{"compound": "ZrPt4Au4", "space_group": "I4/mmm, tetragonal", "method": "DFT-PBEsol", "mean atomic volume [A^3/atom]": 16.3}
{"compound": "YRh2Sn", "space_group": "P63/mmc, hexagonal", "system": "(10-10) surface, 11.5 Å thick film", "method": "r2SCAN+D3(BJ)", "specific surface energy [J m⁻²]": 2.03}
{"compound": "ordered Cd0.4Hg0.4Zn0.2Se", "space_group": "I-4m2, tetragonal", "system": "(100) surface, 6.4 Å thick film", "method": "HISS", "computed band gap [eV]": 1.91}
{"compound": "PbO", "space_group": "P212121", "method": "GAM", "remark": "doubtful: it includes the strain energy of another functional's geometry", "ΔE_f [eV/atom]": -0.94, "observed": "PbO (litharge, P4/nmm): formation enthalpy -219 kJ/mol (298 K)"}